First-principles data

r²SCAN+rVV10 predicts that orthorhombic calcium chloride (Pnnm) has a ΔE$_{f}$ of -2.80 eV atom⁻¹. In the lab, it shows a formation enthalpy of -795 kJ/mol (standard enthalpy, from Born-Haber cycle data). r2SCAN gives Th2Pt5In4 (P3m1) a ΔE$_{f}$ of -0.89 eV atom⁻¹.